{"formula": "a-SiO₂ with an OH site density of 4.1 sites/nm²", "case": "reaction [CHO2]* + MoO2Cl2 → Cl* + [CHO2]MoO2Cl at a full inhibitor layer of HCOOH (bound by HCOOH + OH* → CHO2* + H2O; 4.1 per nm²), less one molecule per cell,, 1.45 nm² supercell, gas pressure 10 Pa", "xc": "transition-state theory on HSE06-D3(BJ)//r2SCAN+rVV10", "remark": "not checked against measurements; one patch of a glass that a learned potential made; the slab has a lower form; with estimated vibrations", "lg(k/s⁻¹) for the reaction starting from the adsorbed state, 400 °C": -1.1}
{"formula": "amorphous phase of InGaZnO₄ (3 K/ps quench)", "case": "O atom (bonded to 2 Ga and 1 Zn; 3.35 Å from the defect) at interstitial H (charge -1; as a hydroxyl; nearest metals Ga at 2.4 Å, In at 2.5 Å, Zn at 2.6 Å, In at 2.6 Å and Ga at 3.5 Å)", "xc": "HSE06 on r2SCAN geometries", "remark": "such values missed their lab check; a learned potential made the glass; metals trap two of the electrons, and in HSE06 such forms are almost never as stable as charge +1; includes a lasting rearrangement of the glass", "nuclear quadrupole coupling constant C_Q of ¹⁷O [MHz]": 4.15}
{"formula": "reaction RuCp2* → Ru(Cp)* + (Cp)* on Ru(0001) precovered with 1.9 (Cp) per nm²", "case": "supercell area of 1.59 nm²", "xc": "RPBE//rev-vdW-DF2", "remark": "DFT didn't follow the whole path", "transition-state energy referenced to the vapour-phase reactant [eV]": 2.71}
{"formula": "Si vacancy near the HfO₂/Si(001) interface", "case": "0.3 Å into the Si from interface 1, the upper (001) face of Si against HfO2, at a site bonded to 2 O + 2 Si", "xc": "HISS", "remark": "one site in one model; includes a wider rearrangement of the stack; not converged with the cell's size; the same calculation in HSE06 missed its lab check", "effective correlation energy U (negative for negative-U behavior), charge state -1 [eV]": -0.47, "effective correlation energy U (negative for negative-U behavior), charge state -2 [eV]": 0.56}
{"formula": "diamond cubic Si", "sg": "Fd3̄m", "case": "substitutional Au dopant complexed with H in an interstitial position (Au_Si–Hᵢ), charge -1, C1 but nearly Cs symmetry, atom: the defect's H, with 1 Au as neighbours", "xc": "r2SCAN", "largest eigenvalue of the on-site force-constant matrix (all other atoms held fixed) [eV/Å²]": 13.6, "middle eigenvalue of the on-site force-constant matrix with all other atoms held fixed [eV/Å²]": 0.80, "self-force constant along the softest principal axis with the rest of the lattice frozen [eV/Å²]": 0.78, "harmonic zero-point energy difference (H minus D) [meV]": 51}
{"formula": "Ir_1 on bare monoclinic HfO₂(1̄11)", "case": "unreacted adsorbed state", "xc": "PBEsol", "remark": "the same calculation in r2SCAN+rVV10 missed its lab check; rests on an intact structure that is metastable against reacting with the surface", "Eb = E_slab + E_atom − E_slab+atom [eV]": 3.51}